First-principles data

| compound | symmetry | functional | result |
|---|---|---|---|
| titanium nitride fluoride | P4/nmm | r2SCAN shifted to the HSE06 gap | long-wavelength refractive index 2.63; high-frequency dielectric constant ε∞ 6.92; refractive index at 589 nm 3.15; optical birefringence (λ → ∞) 0.788; birefringence value (Δn) at λ = 589 nm 1.403; lowest photon energy with direct absorption coefficient α_dir ≥ 1 μm⁻¹ 2.24 eV |
| Sc3Cu2Zn3 | P-62m | r²SCAN | reflectance at 450 nm 52 %; reflectance at 550 nm 59 %; reflectance at 633 nm 59 %; reflectance at 650 nm 60 % |
| YAuGeTe3 | P21/m | r2SCAN+rVV10 | Au–Te nearest-neighbor distance 2.71 Å; Ge–Te nearest-neighbor distance 2.83 Å; Y–Te nearest-neighbor distance 2.98 Å |
| TiMo3 | Fm-3m | r²SCAN | elastic constant C11 371 GPa; elastic constant C12 159 GPa; elastic constant C44 50.8 GPa |